Calculated properties

With DD-PBE0, we obtain for cristobalite-type GeO2 (space group P41212) (shear strain of +3.6% between the [100] and [001] directions) a theoretical band gap of 7.5 eV. Measurements on unstrained GeO2 (amorphous) find an optical gap of 5.6 eV (absorption edge, fused glass).
Calculations on Ga2PtNiZr8 (space group P422) with AM05 (remark: doubtful: it includes the strain energy of another functional's geometry) yield a formation energy of -0.5 eV/atom.
Calculations on BiSrRaSbO6 (space group F-43m) with DFT-PBEsol yield a volume of 16 Å³/atom.
With TM, we obtain for AgMgRbTe2 (space group I-4m2) a formation energy of -0.8 eV/atom.
With DFT-HSE06, we obtain for KFr2I3 (space group P-3m1) (P3m1-ordered, unlike-pair fraction 33%) a theoretical band gap of 4.5 eV.
Calculations on MoHgBa2O6 (space group Fm-3m) with vdW-DF3-opt1 yield a lowest optical phonon at the zone centre (negative if imaginary) of -133.6 cm⁻¹.
Calculations on COS (space group R3m) (pressure: 4 GPa) with rVV10 yield a volume of 16 Å³/atom.
Calculations on SnCdRb2Te4 (space group I-42m) with AK13 yield a mean electronic relative permittivity of 5.782 and a long-wavelength refractive index (mean over directions) of 2.405.
Calculations on SnPdMgLi (space group P4222) with DFT-PBEsol yield a density of states within about 0.4 eV of the Fermi level of 0.288 states/eV per atom and an energy relative to the F-43m order of 73.15 meV/atom.
Calculations on Al2InAg3Se6 (space group I-4) with DFT-PBEsol yield a formation energy of -0.5 eV/atom.
Calculations on CaNaAuGeS4 (space group C2) (-1.5% biaxial strain in the (010) plane) with mBEEF yield a hole mass (harmonic mean over directions) of 0.985 m_e.
Calculations on Pt2VTa5 (space group P-4m2) (FM spin arrangement) with DFT-r2SCAN (remark: doubtful: it includes the strain energy of another functional's geometry) yield a formation energy of -0.4 eV/atom.
Calculations on Cs6GaBAs4 (space group C2) with DFT-HSE06 yield a formation energy of -0.5 eV/atom.
Calculations on Al2Ta3Zr (space group Fmm2) with PET-OMAD-S (machine-learned potential) (remark: without LO-TO splitting) yield a highest zone-center phonon of 438 cm-1.
With DFT-PBEsol, we obtain for Al2NiCoIr2Hf2 (space group P-4m2) (+1% strain applied along the [100] axis) a density of states within about 0.2 eV of the Fermi level of 0.498 states/eV per atom, a spin polarisation near the Fermi level of 18.38 %, a largest spin moment on one atom of 0.996 μB, an energy relative to the unstrained cell of 0.958 meV/atom and a uniaxial stress, positive in tension of 1.985 GPa.
Calculations on Co8Ti (space group I4/mmm) (-0.8% strain applied along the [001] axis) with DFT-PBEsol yield a lattice constant a of 7.459 Å, a lattice constant c of 3.468 Å, a density of 8.940 g/cm³, a mean distance to the nearest neighbour of 2.398 Å, a shortest distance from Ti to its first shell of neighbours of 2.520 Å and a longest distance from Ti to its first shell of neighbours of 2.532 Å.